DFT results

Task: estimate the HSE06 hybrid DFT result for the (S<sub>Si</sub>–Se<sub>Si</sub>) defect complex in diamond cubic Si (Fd-3m) (charge +1, spin 1/2, about C3v symmetry) (remark: probably depends on the cell's size; sensitive to the k-mesh).
Answer: total sulfur spin population 0.02 electrons, total selenium spin population 0.02 electrons and total silicon spin population 0.96 electrons